Computed values

MnFeNi2 (C2/m) (+2% uniaxial strain along [100], other dimensions held) was studied in AM05 (remark: not the ground state), where its density of states within about 0.2 eV of the Fermi level equals 1.517 states/eV per atom, its mean Fermi velocity equals 2.190 10⁵ m/s, its spin polarisation near the Fermi level equals -0.06 % and its largest spin moment on one atom equals 2.286 μB.

CuGa<sub>2</sub>SiN<sub>4</sub> (#187) ((0001) biaxial strain, ε = +2.25%) was studied in DFT-PBEsol, where its density of states within about 0.2 eV of the Fermi level equals 0.197 states/eV per atom, its energy relative to the unstrained cell equals 15.21 meV/atom and its mean in-plane stress, positive in tension equals 10.12 GPa.

FeAg (#123) was studied in DFT-PBE, where its density of states within about 0.2 eV of the Fermi level equals 0.979 states/eV per atom, its mean Fermi velocity equals 3.668 10⁵ m/s, its spin polarisation near the Fermi level equals -70.55 %, its shear modulus (Hill average) equals 44.04 GPa, its Young's modulus (Hill average) equals 117.8 GPa and its elastic constant C11 equals 208.9 GPa.

Within DFT (LDA), LuNbO<sub>2</sub>Se<sub>2</sub> (#115) (pressurized to 4 GPa) (remark: doubtful) is found to have a density of states within about 0.2 eV of the Fermi level of 0.258 states/eV per atom.